First-principles data

* Mg2CdTe3 in #9: r2SCAN meta-GGA formation energy from the elements -0.89 eV/atom
* SrMgNBr in #166: PET-MAD-S 1.6+D3(BJ) (machine-learned potential) formation energy from the elements -1.42 eV/atom
* CdHgZn3Te5 in #160: PET-OMAD-S (machine-learned potential) formation energy from the elements -0.32 eV/atom
* InAg6Al in #187: HSE06 hybrid DFT (remark: doubtful: it includes the strain energy of another functional's geometry) formation energy from the elements -0.05 eV/atom
* TiAs2O6H2 in P-3: rVV10 formation energy from the elements -1.48 eV/atom
* Nb2NiSi2 in #71: HSE06 hybrid DFT formation energy from the elements -0.83 eV/atom
* HfTaPtSe6 in P3m1: DFT (PBEsol) (remark: doubtful: it includes the strain energy of another functional's geometry) formation energy from the elements -0.81 eV/atom
* CsSrCO3F in #187: DFT (PBEsol) formation energy from the elements -2.48 eV/atom
* NaTlInNbTe4 in I222: DFT-LDA (remark: doubtful: it includes the strain energy of another functional's geometry) formation energy from the elements -0.26 eV/atom
* Ag3Al in I4/mmm: r2SCAN meta-GGA formation energy from the elements -0.03 eV/atom
* Sr4AsBiO in #107: MACE-MPA-0+D3(BJ) (machine-learned potential) formation energy from the elements -1.65 eV/atom
* Rh3Cu6In2Sn in #12: MACE-MPA-0 (machine-learned potential) formation energy from the elements -0.17 eV/atom
* Sn3Ge2Si in #156: PET-OMat-S (machine-learned potential) formation energy from the elements 0.08 eV/atom
* SrLaAsS in #160: r2SCAN+SOC formation energy from the elements -2.10 eV/atom
* Ca2Pd3In in R-3m: r2SCAN meta-GGA formation energy from the elements -0.76 eV/atom
* Sn2PtS4Se2 in #156: HSE06+D3(BJ) formation energy from the elements -0.53 eV/atom